{"compound": "monoclinic Y2ScAu3O6", "space_group": "C2/m", "method": "vdW-DF2", "remark": "doubtful", "harmonic average of the effective mass of holes over crystal directions [mₑ]": 0.536}
{"compound": "tetragonal LaPbO2Br", "space_group": "I4mm", "method": "DFT (LDA)", "harmonic average of the effective mass of holes over crystal directions [mₑ]": 2.741}
{"compound": "NaLiPbGeS4", "space_group": "I-4", "method": "mBEEF", "harmonic average of the effective mass of holes over crystal directions [mₑ]": 1.009}
{"compound": "monoclinic ordered BeZnTe1.5Se0.5", "space_group": "Pm", "method": "MN12-L", "harmonic average of the effective mass of holes over crystal directions [mₑ]": 0.360}